At the HSE06 level, orthorhombic antimony thiophosphate (space group C222$_1$) shows a lattice constant a of 6.959 Å, a lattice constant b of 9.288 Å, a lattice constant c of 9.938 Å, a density of 2.905 g/cm³, a mean distance to the nearest neighbour of 2.117 Å and a shortest distance between two atoms of 2.011 Å. According to PBEsol, tetragonal VMoFe$_2$ (space group P4/mmm) (remark: without LO-TO splitting) has a highest zone-center phonon frequency of 291 cm-1. At the OFR2 level, V$_{\mathrm{Mg}}^{0}$ (11-fold site) in hexagonal BaMg$_6$Zn$_4$ (space group P$\bar{6}$m2) (33-site supercell, all Δμ = 0 relative to the elemental phases) (remark: doubtful: it includes the strain energy of another functional's geometry) shows a formation energy of 1.37 eV. According to r2SCAN, orthorhombic Ti$_3$GaO (space group Cmcm) has a density of states within about 0.2 eV of the Fermi level of 0.633 states/eV per atom.